{"formula": "monoclinic Sc5AlN6", "sg": "P2/m, monoclinic", "xc": "LAK", "remark": "doubtful: it includes the strain energy of another functional's geometry", "energy of formation [eV per atom]": -1.91}
{"formula": "cubic Cu2Ge", "sg": "Fm-3m, cubic", "xc": "RPA@r²SCAN", "energy of formation [eV per atom]": 0.17}
{"formula": "Ba3CdO4", "sg": "Cmmm", "xc": "LDA", "remark": "doubtful: it includes the strain energy of another functional's geometry", "energy of formation [eV per atom]": -2.40}
{"formula": "orthorhombic Ti2AgB2", "sg": "Cmmm, orthorhombic", "xc": "r²SCAN", "energy of formation [eV per atom]": -0.61}
{"formula": "orthorhombic Ag4CuNCl2", "sg": "Immm, orthorhombic", "xc": "GGA-PBEsol", "energy of formation [eV per atom]": 0.10}
{"formula": "tetragonal Lu2PdAg", "sg": "P4/mmm, tetragonal", "xc": "BEEF-vdW", "energy of formation [eV per atom]": -0.58}
{"formula": "orthorhombic Hf2SnSiO8", "sg": "Cmm2, orthorhombic", "xc": "LAK", "remark": "doubtful: it includes the strain energy of another functional's geometry", "energy of formation [eV per atom]": -3.07}
{"formula": "HfVCN", "sg": "P-6m2", "xc": "revTPSS", "remark": "doubtful: it includes the strain energy of another functional's geometry", "energy of formation [eV per atom]": -1.01}